Within PBEsol+DMFT, Cr_Zn in trirutile zinc tantalate (1 in 4) is found to have a max. long-lived d moment (PM state) of 3.638 μ_B and a largest instantaneous d-electron local moment of 3.731 μ_B.
The (1 1 0) surface of IrCoAl2 (P4/mmm, no. 123) (8.3 Å film) was studied in PBEsol+DMFT, where its max. long-lived d moment (PM state) equals 0.369 μ_B, its largest instantaneous d-electron local moment equals 1.421 μ_B and its m*/m_band equals 1.474.
Within PBEsol+DMFT, the (1 0 0) surface of RhCo2Ni (I4/mmm, no. 139) (3.6 Å film) is found to have a max. long-lived d moment (PM state) of 1.614 μ_B, a largest instantaneous d-electron local moment of 1.898 μ_B and a m*/m_band of 4.497.
CrAu12In3 (P4/mmm, no. 123) was studied in PBEsol+DMFT, where its max. long-lived d moment (PM state) equals 4.504 μ_B and its largest instantaneous d-electron local moment equals 4.562 μ_B.
Sr2MnCu3As4 (P-4m2) was studied in PBEsol+DMFT (remark: not the ground state), where its max. long-lived d moment (PM state) equals 3.781 μ_B and its largest instantaneous d-electron local moment equals 3.872 μ_B.
Within PBEsol+DMFT, Mn_i (q = 0) in sodium manganese silicate (Pc, no. 7) (32-atom cell) is found to have a max. long-lived d moment (PM state) of 4.830 μ_B and a largest instantaneous d-electron local moment of 4.848 μ_B.
Ir2Co4Ni (Imm2, no. 44) was studied in PBEsol+DMFT, where its max. long-lived d moment (PM state) equals 1.019 μ_B, its largest instantaneous d-electron local moment equals 1.690 μ_B and its m*/m_band equals 2.102.
NbW4 (I4/m, no. 87) was studied in PBEsol+DMFT, where its max. long-lived d moment (PM state) equals 0.012 μ_B, its largest instantaneous d-electron local moment equals 1.699 μ_B and its m*/m_band equals 1.015.
V_Fe (q = 0) in Fe2Ni7 (P-31m, no. 162) (27-atom cell) was studied in PBEsol+DMFT, where its max. long-lived d moment (PM state) equals 2.604 μ_B and its largest instantaneous d-electron local moment equals 2.808 μ_B.
Within PBEsol+DMFT, Hf_Mn in Heusler Co2MnGa (25% Hf) is found to have a max. long-lived d moment (PM state) of 3.363 μ_B and a largest instantaneous d-electron local moment of 3.561 μ_B.
Within PBEsol+DMFT, Zr6FeCo5 (Cmmm, no. 65) is found to have a max. long-lived d moment (PM state) of 0.616 μ_B, a largest instantaneous d-electron local moment of 1.802 μ_B and a m*/m_band of 1.882.
Na_Fe (site 2 of 2) in iron disilicide (Cmce, no. 64) (1 in 16) was studied in PBEsol+DMFT, where its max. long-lived d moment (PM state) equals 0.118 μ_B and its largest instantaneous d-electron local moment equals 1.574 μ_B.
Within PBEsol+DMFT, a 2D form of HfNbS2Te2 (P2/m, no. 10) (1 layer) is found to have a max. long-lived d moment (PM state) of 0.309 μ_B, a largest instantaneous d-electron local moment of 1.742 μ_B and a m*/m_band of 1.137.
Within PBEsol+DMFT, Ti2IrRhCo2Al2 (P-4m2) is found to have a max. long-lived d moment (PM state) of 0.630 μ_B and a largest instantaneous d-electron local moment of 1.550 μ_B.
Within PBEsol+DMFT, Cu substituting for Ni in PdNiF6 (R-3) (1 in 4) is found to have a max. long-lived d moment (PM state) of 1.886 μ_B and a largest instantaneous d-electron local moment of 1.919 μ_B.
Zr2CoZn (P4/mmm, no. 123) was studied in PBEsol+DMFT, where its max. long-lived d moment (PM state) equals 0.520 μ_B and its largest instantaneous d-electron local moment equals 1.521 μ_B.
Mn_As (q = 0) in Sc3Zr3MnAs2 (P31m, no. 157) (27-atom cell) was studied in PBEsol+DMFT, where its max. long-lived d moment (PM state) equals 2.592 μ_B and its largest instantaneous d-electron local moment equals 3.037 μ_B.
Ti2CrRh (P4/mmm, no. 123) was studied in PBEsol+DMFT, where its max. long-lived d moment (PM state) equals 0.488 μ_B, its largest instantaneous d-electron local moment equals 2.045 μ_B and its m*/m_band equals 1.338.
Within PBEsol+DMFT, NbWV2S5Te3 (Pm) is found to have a max. long-lived d moment (PM state) of 0.809 μ_B, a largest instantaneous d-electron local moment of 1.949 μ_B and a m*/m_band of 1.425.
Within PBEsol+DMFT, TiAl12 (Im-3, no. 204) is found to have a max. long-lived d moment (PM state) of 0.265 μ_B, a largest instantaneous d-electron local moment of 1.684 μ_B and a m*/m_band of 1.068.
titanium nitride was studied in PBEsol+DMFT, where its max. long-lived d moment (PM state) equals 0.087 μ_B and its largest instantaneous d-electron local moment equals 1.426 μ_B.
Fe_Nb in WC-type niobium nitride (1 in 18) was studied in PBEsol+DMFT, where its max. long-lived d moment (PM state) equals 3.196 μ_B and its largest instantaneous d-electron local moment equals 3.392 μ_B.
V_Sn (q = 0) in La2FeSnO6 (R-3, no. 148) (40-atom cell) was studied in PBEsol+DMFT (remark: not the ground state), where its max. long-lived d moment (PM state) equals 4.733 μ_B and its largest instantaneous d-electron local moment equals 4.758 μ_B.
Within PBEsol+DMFT, Cl_N (next to 6 Mo) in TiMoAlN (P-3m1, no. 164) (1 in 8) is found to have a max. long-lived d moment (PM state) of 0.159 μ_B and a largest instantaneous d-electron local moment of 1.774 μ_B.
As_Si (site 1 of 5) in VMo4Si10 (I4/mmm, no. 139) (10% As) was studied in PBEsol+DMFT, where its max. long-lived d moment (PM state) equals 0.112 μ_B and its largest instantaneous d-electron local moment equals 1.818 μ_B.
Within PBEsol+DMFT, Ti_Zn in gahnite (zinc aluminate) (1 in 8) is found to have a max. long-lived d moment (PM state) of 1.951 μ_B and a largest instantaneous d-electron local moment of 2.053 μ_B.
Within PBEsol+DMFT, Vac_V (q = 0) in VMn2Al5 (I4/mmm, no. 139) (32-atom cell) is found to have a max. long-lived d moment (PM state) of 2.548 μ_B and a largest instantaneous d-electron local moment of 2.950 μ_B.
Within PBEsol+DMFT, ZrMnZn3Cu (R3m) is found to have a max. long-lived d moment (PM state) of 2.530 μ_B and a largest instantaneous d-electron local moment of 2.989 μ_B.
V_Zr (q = 0) in Zr2Fe3Ni (P63/mmc, no. 194) (36-atom cell) was studied in PBEsol+DMFT, where its max. long-lived d moment (PM state) equals 0.988 μ_B and its largest instantaneous d-electron local moment equals 2.015 μ_B.
Within PBEsol+DMFT, Y3CoNi2 (P4/mmm, no. 123) is found to have a max. long-lived d moment (PM state) of 0.440 μ_B and a largest instantaneous d-electron local moment of 1.503 μ_B.
IrCo2Al3 (P4/mmm, no. 123) was studied in PBEsol+DMFT, where its max. long-lived d moment (PM state) equals 0.203 μ_B and its largest instantaneous d-electron local moment equals 1.331 μ_B.
Within PBEsol+DMFT, In_Al in LiMoOsAl (F-43m, no. 216) (1 in 8) is found to have a max. long-lived d moment (PM state) of 0.072 μ_B and a largest instantaneous d-electron local moment of 1.750 μ_B.